First-principles data

harmonic transition-state theory on rev-vdW-DF2 predicts that the splitting of surface-bound SiH3Cl into surface-bound SiH2Cl and H on the Ni/Si-terminated (111) face of NiSi already carrying 8.6 CO adsorbates per square nanometer (supercell area of 1.16 nm²) (remark: this method missed its lab check on clean surfaces' barriers; the surface itself rearranges) has a log₁₀ of the forward rate constant k_f (s⁻¹) at 200 °C of 1.3, a log₁₀ of the forward rate constant k_f (s⁻¹) at 300 °C of 3.0, a log₁₀ of the forward rate constant k_f (s⁻¹) at 400 °C of 4.2 and a log10 of the reactive sticking coefficient at 300 °C, neglecting site blocking by the layer of -9.2.
r²SCAN+rVV10 predicts that a Sn adatom on Ag(100) has a d(ad–Ag), shortest, most stable site of 2.75 Å, a vertical distance above the outermost atom of the clean surface, at the minimum-energy site of 1.77 Å, a net Bader charge at the lowest-energy adsorption site of 0.30 e and a Hirshfeld spin moment (absolute value) of the adsorbed atom at its global-minimum adsorption site of 0.00 μ_B.
PBEsol ΔSCF on r²SCAN+rVV10 geometries gives a Cl atom (in ClH2Si; bonded to Si; accepting an H bond from O) of reacted SiH2Cl2 (split into ClH3OSi (with OH from the slab, with no bond to the surface) and Cl (on Al)) on hydroxyl-terminated alpha-Al2O3(0001) with 5.1 terminal and 5.1 bridging OH groups per square nanometer (at a coverage of 0.73/nm²) (remark: its lab check passed, but had no case like this; other products may be lower) a Cl 2p3/2 BE (vs. E_vac of the adsorbate-free surface, one-point calibration to experiment) of 205.21 eV.
ωB97M-V//r²SCAN+rVV10 predicts that the reaction Hf(PMe3)* + 4 F* → Hf vacancy + HfF4(PMe3)(g) at a top Hf atom (originally bonded to 6 F) on amorphous HfOF2 (a-HfOF2) (1.39 nm² supercell) (remark: not checked against measurements; one site of one small amorphous model) has an etch product desorption energy of 3.37 eV.
r²SCAN gives the Ca–Mn complex (Ca_Ga–Mn_Ga) in GaN (gallium mononitride) (spin state with total moment 2 μB for defect charge +1 and 3 μB for defect charge 0) (remark: from an extrapolated curve; such barriers missed their lab check, and real ones can be far lower) a classical electron-capture energy barrier from the crossing of the configuration-coordinate curves, initial charge +1 of 0.33 eV and a classical hole capture barrier at charge 0 from the configuration coordinate diagram of 0.02 eV.
PBEsol on HSE06 geometries predicts that a substitutional Rh impurity at the Ge site (Rh_Ge) in argutite (germanium(IV) oxide) (charge 0, spin 1/2, about D2h symmetry, nucleus: Rh with 6 O at 1.93 to 1.95 Å, part of the defect and with the most spin) (remark: transition-metal guests' couplings missed their lab check; the orbital term is left out, and may be large) has an isotropic ¹⁰³Rh hyperfine coupling a of 24.3 MHz and an anisotropic ¹⁰³Rh hyperfine constant b (A∥ = a + 2b) of 20.2 MHz.
transition-state theory with Eckart tunneling on PW6B95-D3(BJ)//ωB97X-D3(BJ) predicts that the gas-phase protolysis Ru(Me-amd)2(CO)2 + CH3OH → Ru(Me-amd)(CH3O)(CO)2 + HMe-amd (HMe-amd: N,N'-dimethylacetamidine, Me-amd: N,N'-dimethylacetamidinate) (remark: the same calculation in ωB97M-V missed its lab check on rates) has a log10 of the high-pressure-limit rate constant (cm³ molecule⁻¹ s⁻¹) at 100 °C of -23.1, a log10 of the high-pressure-limit rate constant (cm³ molecule⁻¹ s⁻¹) at 200 °C of -19.9, a log10 of the high-pressure-limit rate constant (cm³ molecule⁻¹ s⁻¹) at 300 °C of -18.7 and a log10 of the high-pressure-limit rate constant (cm³ molecule⁻¹ s⁻¹) at 400 °C of -18.1.
LDA gives a bilayer of α-In2Se3-type In2S3 (fourfold side down) on α-In2Se3-type In2S3 (fourfold side up) midway between AcBbA BcCaB and AcBbA CaAbC stacking (compressed along the stacking direction at 8 GPa, stacking written bottom first, anions in caps) (remark: not checked against measurements; a layer's own planes slip at some shifts, so it may keep its form only by symmetry) an energy (enthalpy) relative to AcBbA BcCaB stacking of 97.60 meV per unit cell and an interlayer spacing d (between the facing atomic planes) of 2.365 Å.
HSE06 (relaxed in HSE06) predicts that O vacancy in amorphous In–Si–Zn–O with a cation ratio In:Si:Zn of 3:1:2 (Fermi level at the conduction band edge, relative to ½O2) (remark: a learned potential made the glass; not checked against measurements) has a formation energy standard deviation among defect sites, charge +2 of 0.63 eV.
r²SCAN+rVV10 gives the band of the bend of OH bonded to Si (mixed with the Si-O stretch of OH bonded to Si; motion of the slab's own bonds; 4 modes per cell) on Si(100)-2×1 saturated with one OH and one H per dimer (OH groups aligned on one side of the row) (1.2 nm² surface cell) a fraction of the band's vibrational character from the assigned motion of 70 %.
HSE06 gives the S–Y complex (S_O–Y_Hf) in monoclinic hafnium(IV) oxide (space group P21/c, #14) (charge 0, spin 1/2, on the O site with 3 Hf at a mean 2.08 Å, about C1 symmetry, nucleus: O with 3 Hf at 2.11 to 2.24 Å and 1 Y at 2.32 Å, 2.92 Å from the atom with the most spin) (remark: this charge is never the stable one) a spin-up minus spin-down p occupation in the atom's PAW sphere of 0.028 electrons.
r²SCAN predicts that Ge on Si's site next to a vacancy of C in 4H-SiC (space group P63mc) (in its lowest form at each charge) (remark: not checked against measurements) has a lowest eigenvalue of the elastic dipole tensor in charge state 0 (positive for lattice expansion) of -8.6 eV, an intermediate principal elastic dipole component, charge 0 (sign convention: positive = expansive) of -4.9 eV and a highest principal component of the elastic dipole tensor, P_max (charge state 0, positive for expansion of the host) of 16.8 eV.
r²SCAN on HSE06 geometries predicts that Mg on Ga's site next to a vacancy of P in zinc-blende GaP (space group F-43m) (charge -3, spin 1/2, about Cs symmetry, nucleus: P with 4 Ga at 2.35 to 2.45 Å, 2.45 Å from the atom with the most spin, mean of 2 alike) (remark: the isotropic part lacks core polarization) has an A_iso(³¹P) of 22.9 MHz and a b(³¹P) (A∥ = a + 2b) of 3.23 MHz.
rev-vdW-DF2 on r²SCAN+rVV10 geometries predicts that the reaction Ge-S + HBr → Ge-Br + H-S of one molecule with one Ge-S bond in amorphous GeS2 (at the bond with the lowest transition state found) (remark: barely checked against measurements; a learned potential made the glass; probably about 0.2 eV too low, to judge by coupled cluster on molecules; the molecule may have easier ways to react) has an E_act with respect to the molecule's most favorable state next to the bond of 0.03 eV.
PBE0-D3(BJ)/SMD//B3LYP-D4 gives the aqueous cleavage of the Si-Si bond of Si(OH)-Si at a corner of a ten-atom cage cut from silicon and capped with H, as on a (111) face (a cluster model of silicon) by HF with H3O⁺ (with 3 extra water molecules treated explicitly, 1 mol L⁻¹ preassembled etchant, via an associative pathway) (remark: this method missed its lab check; the change with temperature is unreliable; a lower path may exist) a log10 of the Eyring rate constant per bond (s⁻¹) at 80 °C and 1 M preassociated etchant of -5.8.
r²SCAN gives a freestanding 2 nm (0001) film of trigonal Cu2Al3 (space group P-3m1, #164) (atomic layers: 20, termination: Al on Cu (both surfaces), as-cut outer layer spacing: 0.95 Å) (remark: this method missed its lab check on elements' work functions; magnetic here, unlike the bulk, perhaps spuriously) a work function Φ of 4.34 eV.
r²SCAN gives Zn at the coincidence interface of Mo(110) with Ta-terminated WC-type TaN(0001) (substituting on the most open Mo site, one solute atom per 1.05 nm², matched at 15:14 surface cells, rotated by 0.4°, TaN strained by 1.4% and -0.7%) (remark: not checked against measurements; an idealized interface, with no sites tried inside the TaN) a ΔE_seg (bulk Mo substitutional reference, negative = exothermic segregation) of -0.01 eV.
ωB97M-V/C-PCM//B3LYP-D4 gives the reaction SiF3-OSn(OH)3 + HF2⁻ (aqueous Si–O cleavage, Sn silicate cluster model) (with 3 extra explicit water molecules and 1 M etchant, via an associative route) (remark: this method missed its lab check; in ωB97M-V/SMD it lies below a neighboring minimum, so is no barrier from that side; includes the metal's uptake of water; the metal may hold too few waters; forms with a further bridge, which can be much lower, were left out) a G_rel of the 4th TS (2 hydrogen transfers, 25 °C, zero at separated reactants) of -76.5 kJ mol⁻¹.
transition-state theory with Eckart tunneling on r²SCAN-D4//ωB97X-D3(BJ) gives the homogeneous gas-phase silylation step VOCl3 + SiH2Cl2 → VO(SiHCl2)Cl2 + HCl (remark: not checked against measurements) a log10 of the high-pressure-limit rate constant (cm³ molecule⁻¹ s⁻¹) at 100 °C of -36.4, a log10 of the high-pressure-limit rate constant (cm³ molecule⁻¹ s⁻¹) at 200 °C of -31.7, a log10 of the high-pressure-limit rate constant (cm³ molecule⁻¹ s⁻¹) at 300 °C of -28.7 and a log10 of the high-pressure-limit rate constant (cm³ molecule⁻¹ s⁻¹) at 400 °C of -26.5.
r²SCAN+rVV10 predicts that the band of the O-H stretch of weakly hydrogen-bonded OH bonded to three Zn (one mode per cell) at the reacting site after the step O-H* + MoO2Cl2 → O-MoO2Cl* + HCl on hydroxylated wurtzite ZnO(0001) (5.6 bridging OH/nm²) (1.1 nm² surface cell) (remark: not checked against measurements; the slab has an unscreened polarization field; the product may have lower forms) has an I_IR per cell (E ⊥ surface) of 11 km/mol.
LAK on r²SCAN geometries gives an H atom (of a hydroxyl; nearest O at 0.983 and 2.12 Å; its O has Ga at 1.86 Å (which has 4 O), Zn at 2.05 Å (4 O)) at interstitial H (charge -1; as a hydroxyl; nearest metals Ga at 2.4 Å, Zn at 2.4 Å, Zn at 2.8 Å, Zn at 3.0 Å and Zn at 3.1 Å) in a-Ga-Zn-O (cation ratio Ga:Zn = 1:5) (remark: such values missed their lab check, which had only other elements; a learned potential made the glass; metals trap two of the electrons, and in HSE06 such forms are almost never as stable as charge +1; includes a lasting rearrangement of the glass) an electric quadrupole coupling constant C_Q of the ²H nucleus of 0.244 MHz and an EFG asymmetry parameter η of 0.04.
RPBE on r²SCAN geometries predicts that a single interstitial Li atom in a-Ir45Ta55 (relaxed from the largest voids, site-averaged) (remark: the same calculation in r2SCAN missed its lab check; a learned potential made the glass; some hops end in hardly any well; single hops understate the barrier to diffusion) has a lowest single-hop migration barrier of 1.28 eV.
r²SCAN predicts that a single Cl atom inserted into amorphous Ta50Si20N30 (in one cell, at the highest saddle of the easiest endless path, with nearby atoms Ta 2.24, Si 2.40, Ta 2.41, N 2.51, Ta 2.54 Å away) (remark: a learned potential made the glass; no mode is imaginary here, as the unstable one also moves the host) has a lowest of the three local vibrational mode (LVM) frequencies of Cl in the frozen host of 148 cm-1, a Cl vibrational frequency (host atoms fixed, middle of three modes) of 312 cm-1 and a vibration frequency of the stiffest of the three chlorine modes in a static host of 486 cm-1.
r²SCAN on HSE06 geometries gives a substitutional Mn impurity at the Si site (Mn_Si) in sinoite (disilicon dinitride oxide) (charge -1, spin 2, about C1 symmetry, nucleus: Si with 1 O at 1.64 Å and 3 N at 1.67 to 1.74 Å, 3.13 Å from the atom with the most spin) (remark: the isotropic part lacks core polarization) a ²⁹Si Fermi contact term of -5.54 MHz and an A_dip(²⁹Si) (A∥ = A_iso + 2A_dip) of -0.53 MHz.